crystal  symmetry  functional  result
SrFeP  P4/nmm  r2SCAN+rVV10  log moment slope with log volume 0.57; hydrostatic bulk modulus 36.3 GPa
ordered AgI0.5Br0.5  I-42d  r2SCAN+rVV10  volume 32.0 Å³/atom